Computed values

Task: estimate the rMS-RPBEl result for a neutral Pt-on-Hf antisite (Pt_Hf) (site 1 of 2) in Pt12FeHf3 in P4/mmm, #123 (periodic cell with 32 atoms) (remark: doubtful).
Answer: M_tot per cell 9.875 μB

Task: estimate the hybrid DFT (HSE06) result for the (11-20) surface of Ta2BaO6 in P-31m, #162 (5.3 Å thick film).
Answer: ionization potential (IP) 7.36 eV

Task: estimate the DFT-PBEsol result for Ni3W2MoP3 in Amm2, #38.
Answer: formation energy from the elements -0.53 eV atom⁻¹

Task: estimate the DFT (LDA) result for the (001) surface of PbY2Te4 in C2/m, #12 (13.6 Å thick film).
Answer: E_vac − E_CBM 5.16 eV